DFT results

With DFT (PBEsol), we obtain for the niobium iron carbide Nb2FeC in P63/mmc, No. 194 (remark: the magnetic order is undecided) a largest atom-resolved magnetic moment of 1.52 μ_B, a volume magnetization μ_0M of 0.00 T, an abs(P(E_F)) of 0.00 % and an energy by which FM order is favored over the best competing order of -4 meV per magnetic atom.
With r²SCAN+U+rVV10, we obtain for Ni2Fe10O15(SeO3)2 in P321, No. 150 a D_calc of 5.10 g cm⁻³ and an energy relative to competing phases of 18 meV atom⁻¹.